Calculated properties

NbSi3V4 (space group I4/mcm) by r²SCAN → density of states within about 0.4 eV of the Fermi level 0.694 states/eV per atom
AlC4SiW6 (space group P-6m2), -2% uniaxial deformation along [1-100] by PBE → density of states within about 0.4 eV of the Fermi level 0.620 states/eV per atom
Rb5CuSe3 (space group P-62m), +3% biaxial strain in the (11-20) plane, other dimensions held by PBE → energy relative to the unstrained cell 5.269 meV/atom, mean in-plane stress, positive in tension 0.646 GPa
CuAu-ordered GaP0.5As0.5 by GW (G₀W₀@LDA) → theoretical smallest direct gap 1.605 eV [observed: GaP0.5As0.5 (alloy, F-43m): smallest direct gap 2.04 eV (polycrystal, 1e+17 carriers per cm³, 300 K, electroreflectance)]